HCOOH* → CHOH* + O* on Cp-precovered Ru(0001) (1.9 Cp/nm²), 1.59 nm² cell by optB88-vdW//rev-vdW-DF2 (remark: the same calculation in rev-vdW-DF2 missed its lab check on clean surfaces' barriers; any barrier to entering the layer is left out) => transition-state energy relative to the gas-phase reactant -0.05 eV
reaction Ir(MeCp)(cod)* → Ir(cod)* + (MeCp)* on Ir(111) precovered with 7.4 O per nm², 1.61 nm² cell, cod: 1,5-cyclooctadiene by optB88-vdW//rev-vdW-DF2 (remark: the same calculation in rev-vdW-DF2 missed its lab check on clean surfaces' barriers; any barrier to entering the layer is left out; DFT didn't follow the whole path) => transition-state energy relative to the gas-phase reactant -0.18 eV
the reaction Rh(acac)(cod)* → Rh(acac)* + cod* on Rh(211) precovered with 5.6 Al per nm², 1.78 nm² cell, acac: acetylacetonate, cod: 1,5-cyclooctadiene by RPBE//rev-vdW-DF2 => transition-state energy relative to the gas-phase reactant 0.35 eV
reaction MoHCp(CO)3* → MoHCp(CO)2* + CO* on Mo(110) precovered with 9.1 NH per nm², 1.75 nm² cell by RPBE//rev-vdW-DF2 (remark: the layer has a lower arrangement that the search missed) => transition-state energy relative to the gas-phase reactant -0.94 eV, coverage-induced shift of the transition-state energy from its clean-surface value, both relative to the gas phase 1.94 eV
cleavage of MoO2Cl2* into MoO2Cl* + Cl* on a Mo3Si(110) slab terminated by Si and pre-covered by 7.4 CH3 per nm², 1.35 nm² cell by optB88-vdW//rev-vdW-DF2 (remark: the same calculation in rev-vdW-DF2 missed its lab check on clean surfaces' barriers; the layer has a lower arrangement that the search missed; the saddle has no imaginary mode on a rigid slab; the surface itself rearranges; the layer rearranges into a higher form than its reference, and a lower one may exist) => transition-state energy relative to the gas-phase reactant -0.53 eV, coverage-induced shift of the transition-state energy from its clean-surface value, both relative to the gas phase 2.11 eV
reaction Ru(tmm)(CO)3* → Ru(CH2C(CH)CH2)(CO)3* + H* on Al-terminated RuAl(100) precovered with 16.1 H per nm², 1.61 nm² cell, tmm: trimethylenemethane by r2SCAN+rVV10//rev-vdW-DF2 (remark: the same calculation in rev-vdW-DF2 missed its lab check on clean surfaces' barriers; any barrier to entering the layer is left out) => transition-state energy relative to the gas-phase reactant -1.10 eV
the reaction NiCp(NO)* → Ni(cyclo[CCHCHCHCH])(NO)* + H* on Ni/Si-terminated NiSi(111) precovered with 4.3 I per nm², 1.16 nm² cell by r2SCAN+rVV10//rev-vdW-DF2 (remark: the same calculation in rev-vdW-DF2 missed its lab check on clean surfaces' barriers; the barrier may be too high, as the path starts above the reactants' lowest state; the layer rearranges into a higher form than its reference, and a lower one may exist) => transition-state energy relative to the gas-phase reactant -0.25 eV, coverage-induced shift of the transition-state energy from its clean-surface value, both relative to the gas phase 1.34 eV